Simulation summary

We ran r2SCAN on an O atom (bonded to 1 In and 3 Zn; 2.61 Å from the defect) at interstitial H (charge -1; as H on metal; nearest metals Zn at 1.6 Å, Zn at 1.7 Å, Zn at 2.6 Å, Zn at 2.6 Å and Zn at 2.8 Å) in amorphous In-Zn mixed oxide with a molar In-to-Zn ratio of 1:3 (remark: not checked against measurements; a learned potential made the glass; usually not the lowest form at this charge; includes a lasting rearrangement of the glass; without the cell's charged background, about 0.2 eV higher per unit of positive charge; with the core hole its sign may differ) and found that its O 1s binding energy shift in the initial-state approximation, relative to the O mean in the pristine film is -0.01 eV and its ΔEB(O 1s, initial state) with respect to the same site in the defect-free cell is 0.17 eV. We ran r2SCAN on an O atom (bonded to 1 In, 1 Ga and 1 Zn; to 2 Ga and 1 Zn without the defect; 2.72 Å from the defect) at an O vacancy holding one H (charge +1; as H on metal; the missing O was bonded to 1 In, 1 Ga and 1 Zn; nearest metals In at 1.7 Å, Ga at 2.1 Å, Zn at 2.2 Å, Zn at 2.8 Å and Ga at 3.0 Å) in amorphous InGaZnO4 (cooled at 3 K/ps) (remark: not checked against measurements; a learned potential made the glass; without the cell's charged background, about 0.2 eV higher per unit of positive charge; with the core hole its sign may differ) and found that its O 1s binding energy shift in the initial-state approximation, relative to the O mean in the pristine film is -0.06 eV and its ΔEB(O 1s, initial state) with respect to the same site in the defect-free cell is 0.34 eV.